Calculated properties

r²SCAN run on In4Sn4Bi3Sb [#156] finished: formation energy from the elements = 0.04 eV/atom
GGA-PBEsol run on ScNi3Ga2 [#194] finished: computed band-gap energy = 0.00 eV
r²SCAN run on Cu2CoBr4 [#121] finished: atomic volume = 25.1 Å³/atom
OFR2 run on TaNbN [#164] finished: computed band-gap energy = 0.00 eV
r²SCAN run on LaRhGa [#189] finished: formation energy from the elements = -0.85 eV/atom
EV93 run on (11-20)-oriented LiRaFeF6 surface [#149], 10.6 Å film finished: highest spin moment of any atom = 4.196 Bohr magnetons
r2SCAN+rVV10 run on Fe2TiO5 [C2/c] finished: computed maximum gap around the Fermi energy = 1.641 eV, computed E_gap (HOMO-LUMO) = 1.641 eV; vs expt.: Fe2TiO5 (pseudobrookite, Cmcm): band gap = 2.3 eV (single crystal, approximate value)
PET-OMat-S (machine-learned potential) run on CdCl2, neutral Cl vacancy in a sheet, 36-atom cell, Cl-rich finished: defect formation energy = 2.88 eV
HSE run on Ta2VMo3 [#123] (remark: doubtful: it includes the strain energy of another functional's geometry) finished: formation energy from the elements = -0.16 eV/atom
DFT-LDA run on Zr2TiPdTe8, neutral missing Te atom (site 6 of 8) in a sheet, 36-atom cell finished: computed E_gap (HOMO-LUMO) = 0.000 eV
r2SCAN+rVV10 run on PbCd3Se2Te2 [#8], Sb substitutional on Se (4-fold site), 1 in 8 (remark: doubtful) finished: cell spin magnetic moment = 0.333 Bohr magnetons, highest spin moment of any atom = 0.071 Bohr magnetons
PBEsol+DMFT run on MnFe2PtNi2 [#6], Li substitutional on Ni (next to 6 Fe, 2 Mn, 3 Ni and 1 Pt), 25% Li finished: max. long-lived d moment (PM state) = 3.490 Bohr magnetons, largest instantaneous d-shell magnetic moment = 3.659 Bohr magnetons
HSE run on Ca2Au10AlGa [P-4m2] (remark: doubtful: it includes the strain energy of another functional's geometry) finished: formation energy from the elements = -0.45 eV/atom
r2SCAN+SOC run on YPd3AuB [P-31m], neutral B interstitial, 36-atom cell, from the pure elements (remark: doubtful: it includes the strain energy of another functional's geometry) finished: defect formation energy = 1.76 eV
GGA-PBEsol run on ordered Hf2.5Zr0.5Se4 [#1] finished: atomic volume = 21.3 Å³/atom
HSE run on Pt6NiZn2 [#69] finished: average DOS within approximately ±0.4 eV of the Fermi level = 0.512 states/eV per atom